DFT results

## GdCuInO4 (gadolinium copper indium oxide) (space group I4mm, no. 107)
PET-OMat-S (machine-learned potential) results
average volume per atom: 12.5 Å³ per atom

## MgZnO2 (magnesium zinc oxide) (space group P-4m2, no. 115)
PBE results
Voigt–Reuss–Hill shear modulus: 43.78 GPa
isotropic Young's modulus in the Voigt–Reuss–Hill (VRH) scheme: 117.2 GPa
elastic stiffness coefficient c11: 203.3 GPa
elastic stiffness coefficient c12: 58.54 GPa
elastic stiffness coefficient c13: 106.7 GPa

## Mg8S7Se (space group P3m1, no. 156), under uniaxial strain of +0.5% in the [0001] direction
PBEsol results
average volume per atom: 23.0 Å³ per atom

## Ga2SSe (space group P-6m2, no. 187)
PBE+D3(BJ) results
formation enthalpy: -0.64 eV atom⁻¹

## molybdenum phosphide (space group P6_3/mmc, no. 194), (0001)-plane biaxial strain: +3%, cell clamped out of plane
LDA results
frequency of the lowest Γ-point optical mode (negative values denote imaginary frequencies): 167.0 1/cm

## Hf3ZrN2 (hafnium zirconium nitride) (space group Cc, no. 9)
LDA results
remark: doubtful: it includes the strain energy of another functional's geometry
formation enthalpy: -1.66 eV atom⁻¹

## Dy6Ni2Ga (space group Immm)
PBE results
cell parameter a: 9.227 Å
lattice parameter b: 9.574 Å
cell length c: 9.962 Å

## Li4In2PbSn intermetallic (space group R-3m, no. 166)
LDA (VWN) results
computed electronic band gap: 0.00 eV

## GeO6PbSi (space group P2, no. 3)
optB88-vdW results
hole eff. mass (directional harmonic avg.): 3.103 m_0

## Sc2ZnSe4 (scandium zinc selenide) (space group Fd-3m, no. 227)
PBE results
formation enthalpy: -1.41 eV atom⁻¹

## GeS4Sn (space group Cmmm, no. 65)
MACE-MPA-0 (machine-learned potential) results
average volume per atom: 22.2 Å³ per atom

## BrPSn (space group P3m1, no. 156)
PET-MAD-S 1.6 (machine-learned potential) results
remark: doubtful: it includes the strain energy of another functional's geometry
formation enthalpy: -0.22 eV atom⁻¹